Calculated properties

Q: What does DFT-r2SCAN give for a (01-11)-oriented Cd9Zn2InPTe11 surface (P3m1) (remark: may be polar)?
A: The surface energy γ is 0.37 J/m².

Task: estimate the DFT-r2SCAN result for a (001)-oriented intermetallic BaMgIr surface (P4/nmm).
Answer: surface energy γ 0.27 J/m²

Task: estimate the DFT-r2SCAN result for a (112)-oriented BaLa2Ir2H12Te surface (C2/m).
Answer: surface energy γ 0.52 J/m²

Q: What does r2SCAN+rVV10 give for the (010) surface of Sr2PtO3 (Ama2)?
A: The surface energy γ is 0.84 J/m².

Q: What does r2SCAN+rVV10 give for a (310)-oriented surface of indium aluminum arsenide (In3AlAs4) (P-43m) (remark: perhaps lowered by a distortion)?
A: The surface energy γ is 0.95 J/m².

Q: What does r2SCAN+rVV10 give for the (103) surface of YScSe3 (Fddd)?
A: The surface energy γ is 0.62 J/m².

Task: estimate the DFT-r2SCAN result for a (001)-oriented ZrAsP surface (Pnma).
Answer: surface energy γ 1.29 J/m²

Q: What does DFT-r2SCAN give for a (10-13)-oriented surface of titanium tantalum nitride (Ti2TaN3) (P63/mmc)?
A: The surface energy γ is 2.55 J/m².

Task: estimate the DFT-r2SCAN result for a (02-21)-oriented intermetallic Zr2Re3Os surface (R-3).
Answer: surface energy γ 3.00 J/m²

Q: What does DFT-r2SCAN give for a (10-12)-oriented surface of zinc molybdenum oxide (Zn2Mo3O8) (P63mc) (remark: may be polar)?
A: The surface energy γ is 1.41 J/m².

Q: What does DFT-r2SCAN give for the (211) surface of Fe7Co8Al (Pm-3m)?
A: The surface energy γ is 2.93 J/m².

Task: estimate the r2SCAN+rVV10 result for a (0001)-oriented surface of thallium hexafluoroantimonate (TlSbF6) (R-3).
Answer: surface energy γ 0.28 J/m²

Task: estimate the DFT-r2SCAN result for a (1-10)-oriented GdAgHg7Cd3Te4Se8 surface (P1).
Answer: surface energy γ 0.18 J/m²

Q: What does r2SCAN+rVV10 give for a (021)-oriented surface of (CO2)(SO2F2) (Cmm2)?
A: The surface energy γ is 0.13 J/m².

Q: What does DFT-r2SCAN give for a (211)-oriented intermetallic PtBe12 surface (I4/mmm)?
A: The surface energy γ is 1.74 J/m².

Q: What does DFT-r2SCAN give for a (010)-oriented Lu12Zr10GeSiO42 surface (P1)?
A: The surface energy γ is 1.31 J/m².

Q: What does DFT-r2SCAN give for a (101)-oriented Na2Ba3Sr3Ca2B6N12 surface (P-1) (remark: may be polar)?
A: The surface energy γ is 1.14 J/m².

Task: estimate the DFT-r2SCAN result for a (010)-oriented SrMgB2O5 surface (P21).
Answer: surface energy γ 0.34 J/m²

Task: estimate the DFT-PBEsol result for a (110)-oriented intermetallic HfRuIrIn surface (F-43m).
Answer: surface energy γ 2.16 J/m²

Q: What does DFT-r2SCAN give for a (114)-oriented surface of magnesium cobalt titanium oxide (Mg4Co2TiO8) (I4/mmm)?
A: The surface energy γ is 1.54 J/m².

Q: What does r2SCAN+rVV10 give for a (20-1)-oriented brannerite-type magnesium metavanadate surface (C2/m)?
A: The surface energy γ is 1.07 J/m².

Q: What does DFT-r2SCAN give for the (0001) surface of Pt3SbP5 (P3)?
A: The surface energy γ is 1.27 J/m².

Q: What does r2SCAN+rVV10 give for a (101)-oriented Zn2SbI surface (I-42d)?
A: The surface energy γ is 0.37 J/m².

Q: What does r2SCAN+rVV10 give for a (02-21)-oriented intermetallic Pt8Cu3Ag5 surface (R-3m)?
A: The surface energy γ is 1.91 J/m².